Calculated properties

We ran HSE06 on diffusion of interstitial Fe in monoclinic zirconium(IV) oxide (P2<sub>1</sub>/c) (path: the lowest for long-range travel along one line, charge +3) (remark: a change of spin could lower the barrier; a rival form or path lies close; the supercell may bias an open shell's anisotropy; not checked against measurements) and found that its dE_m/dε for in-plane biaxial strain, (001) plane (ε > 0 in tension) is 63 meV/% and its strain derivative of the migration barrier for uniaxial stress along [100] (tensile strain positive) is 52 meV/%.

When one impact of a neutral 35 eV Ar atom on pristine (100) facet of TiN (incident along the normal, aimed at a point 0.1 Å from the highest Ti atom, on a line that passes 0.10 Å from Ti 0.2 Å below the top and 0.10 Å from N 2.2 Å below the top, slab at 0 K, depths below the host's highest atom, negative above it) is calculated with r2SCAN molecular dynamics (remark: one trajectory, not a mean), the potential energy gain after 37.7 fs is 16.13 eV, the potential energy gain after 55.4 fs is 18.98 eV, the potential energy gain after 71.8 fs is 20.69 eV, the potential energy gain after 88.1 fs is 17.62 eV, the potential energy gain after 104.8 fs is 14.87 eV and the potential energy gain after 119.7 fs is 10.58 eV.

When the band of the skeletal bend at C bonded to O and Ru (mixed with the skeletal bend at Ru bonded to seven C and O; skeletal bend at CH bonded to two C and Ru; the highest in wavenumber of 3 such; 2 modes per cell) at the reacting site before the step O-Ru(C5H5)(CO)2* + H2O → O-Ru(OH)(CO)2* + CpH (earlier: RuCpEt(CO)2 binds at O-H and loses Et as C2H6) on (101) surface of α-cristobalite SiO<sub>2</sub> with 4.9 Q³ silanols/nm² (1.6 nm² cell) is calculated with rev-vdW-DF2 (remark: not checked against measurements), the IR intensity per cell with the field normal to the surface is 22 km/mol.

When the Mn–Sn complex (Mn<sub>Ga</sub>–Sn<sub>Ga</sub>) in wurtzite gallium mononitride (P6<sub>3</sub>mc) (net spin 3 μB at charge +2 and 4 μB at charge +1) is calculated with HSE06 (remark: the pair isn't bound at some charges; from an extrapolated curve; such barriers missed their lab check, and real ones can be far lower), the classical activation energy for electron capture at charge +2, from the CC diagram is 1.45 eV.

We ran HSE06 ΔSCF on r2SCAN geometries on Ga on Ti's site next to a vacancy of O in rutile TiO2 (P42/mnm) (charge +1, atom: Ti with 5 O at 1.78 to 1.93 Å, 2.3 Å from the defect) (remark: such values missed their lab check, which had only other elements) and found that its change in titanium 2p binding energy from its perfect-crystal value is -0.39 eV.

We ran rev-vdW-DF2 on loss of the last ligand from Al(N(CH<sub>3</sub>)<sub>3</sub>)* to form Al* and N(CH<sub>3</sub>)<sub>3</sub>* on Pt(111) and found that its aluminum-nitrogen distance in the activated complex (bond being broken) is 3.31 Å, its ν<sub>imag</sub> of the transition state (magnitude, slab frozen) is 82 1/cm, its transition-state net Bader charge of the adsorbate is 1.55 e and its ΔZPE‡ (forward) is -0.09 eV.

When an In atom (with a share of the trapped electrons; neighbours O at 2.12, 2.17, 2.29 and 2.48 Å; nearest metal Ga at 2.58 Å; 2.09 Å from the defect) at an O vacancy holding one H (charge -1; as H on metal; the missing O was bonded to 1 In and 2 Ga; nearest metals Ga at 1.8 Å, In at 2.1 Å, Ga at 2.1 Å, Ga at 3.4 Å and Ga at 3.6 Å) in amorphous indium gallium oxide with an atomic In:Ga ratio of 1:5 is calculated with r²SCAN (remark: such values missed their lab check, which had only other elements; a learned potential made the glass; metals trap two of the electrons, and in HSE06 such forms are almost never as stable as charge +1; the sign means little, as η is near 1), the indium-115 quadrupolar coupling C_Q is -296 MHz and the electric-field-gradient (EFG) asymmetry η is 0.96.

When *CH<sub>3</sub>OH → *CH<sub>3</sub>O + *H on Mo(110) predosed with oxygen to 8.0 atoms nm⁻² (1.12 nm² cell) is calculated with RPBE//rev-vdW-DF2, the E<sub>a</sub> from the adsorbed reactant is 0.76 eV, the reverse barrier height, E<sub>b</sub>,rev, from products at infinite separation on the surface is 1.73 eV and the change in apparent activation energy relative to the clean surface, both measured from the gas phase is 0.42 eV.

When the reaction O-AlMe(OiPr)* + H2O → O-Al(OH)(OiPr)* + CH4 (co-reactant's ligand exchange; following O-H* + AlMe2(OiPr) → O-AlMe(OiPr)* + CH4; the grafted Al is bonded to one O and one OH of the surface) on amorphous Ta<sub>2</sub>O<sub>5</sub> with 4.7 OH/nm² (1.27 nm² cell) is calculated with transition-state theory on r2SCAN+rVV10 (remark: this method missed its lab check on barriers; one patch of a glass that a learned potential made), the common logarithm of the barrier-crossing frequency per free site, in s⁻¹, from the gas at 1 Torr and 100 °C is -0.1, the common logarithm of the barrier-crossing frequency per free site, in s⁻¹, from the gas at 1 Torr and 200 °C is 0.3, the common logarithm of the barrier-crossing frequency per free site, in s⁻¹, from the gas at 1 Torr and 300 °C is 0.6, the common logarithm of the barrier-crossing frequency per free site, in s⁻¹, from the gas at 1 Torr and 400 °C is 0.8, the log10 of the surface reaction rate constant in s⁻¹, starting from the adsorbed state, at 100 °C is 1.4 and the log10 of the surface reaction rate constant in s⁻¹, starting from the adsorbed state, at 200 °C is 3.8.

When H at an interstitial site near the interface between the MoS<sub>2</sub> monolayer and its amorphous Al<sub>2</sub>O<sub>3</sub> overlayer (5.7 Å into the amorphous Al2O3 from interface 2, bonded to 1 O at charge +1, bonded to 2 Al at charge -1) is calculated with HISS (remark: one site in one model; shallow levels aren't counted; its depth differs with its charge), the energetically favored charge state across the whole bandgap of monolayer (ML) MoS<sub>2</sub> is 1 e.

When a shorted capacitor of wurtzite Al0.67Sc0.33N (0001) between Si-ended CoSi2(111) electrodes (8 cation planes thick, ordered alloy with zigzag chains of the rarer cation, fluorite-type CoSi2 strained to fit the film, abrupt single-domain model, polarized from bottom to top, with one N vacancy in the outermost layer at the bottom interface, one per 83 Å², neutral cell) is calculated with PBEsol with a finer k-mesh on r2SCAN+rVV10 geometries (remark: not checked against measurements; an electrode reconstructed), the E<sub>f</sub>(vacancy) (vs. N<sub>2</sub> at 0 K, uncorrected) is 2.52 eV.

We ran r2SCAN+rVV10 on a free-standing (-111) slab of monoclinic (P21/c) HfO<sub>2</sub> with 6 cation layers (bare, doped with 2 Lu for Hf and 1 O vacancy per 44 Å² cell, dopants in the second cation layer) (remark: not checked against measurements; includes a move of the O vacancy to the surface; the k-mesh can miss a band edge; 4f levels left out) and found that its χ (dopant-side surface) is 1.99 eV.

When (111) cleavage with Al replacing Cu atoms at the fracture plane in copper (Fm-3m) (2.01 Al per nm² or 1 per 9 primitive cells of the plane, neutral cell, cut between atomic planes 2.06 Å apart) is calculated with PBEsol on rescaled r2SCAN geometries (remark: the same calculation in r2SCAN missed its lab check), the E<sub>seg</sub> per Al atom (bulk → relaxed cleavage surface, negative values weaken cohesion) is -0.20 eV and the relaxed (W<sub>sep</sub> − W<sub>sep</sub>,pure)/W<sub>sep</sub>,pure is -2.0 %.

When an O atom (bonded to 3 In and 2 Zn; 2.71 Å from the defect) at an O vacancy (charge 0; the missing O was bonded to 1 In and 3 Zn; nearest metals In at 1.4 Å, Zn at 1.9 Å, Zn at 2.0 Å, Zn at 2.2 Å and Zn at 3.2 Å) in a-In–Ga–Zn–O with cation ratio In:Ga:Zn = 2:1:3 is calculated with HSE06 on r2SCAN geometries (remark: such values missed their lab check; a learned potential made the glass), the oxygen-17 quadrupolar coupling C_Q is -2.27 MHz.

We ran r²SCAN on InN:Te (P6₃mc) with [Te] = 4.5×10²⁰ cm⁻³ (1.39% of N sites) (periodic array of neutral dopants, at the undoped r2SCAN lattice, no spin-orbit coupling) (remark: the same calculation in HSE06 missed its lab check) and found that its Fermi energy E<sub>F</sub> above the valence-band maximum (VBM) is 1.320 eV, its optical band gap widening is 1.355 eV, its electron conductivity effective mass is 0.335 m_e and its bare plasma energy is 1.35 eV.

When H<sub>2</sub>* → 2 H* on silicon-terminated tetragonal WSi<sub>2</sub>(112) precovered with 9.6 nitrogen atoms per square nanometre (1.24 nm² cell) is calculated with harmonic transition-state theory on optB88-vdW//rev-vdW-DF2 (remark: the same calculation in rev-vdW-DF2 missed its lab check on clean surfaces' barriers; the surface itself rearranges; the layer rearranges into a lower form than its reference; the layer has a lower arrangement that the search missed; counts from the reactant's rearranged layer; the top may be too high, as its layer is in a higher form than the reactant's; may include a further rebuilding of the surface), the log10(k<sub>f</sub>/s⁻¹) at 200 °C is -3.9, the log10(k<sub>f</sub>/s⁻¹) at 300 °C is -1.3 and the log10(k<sub>f</sub>/s⁻¹) at 400 °C is 0.4.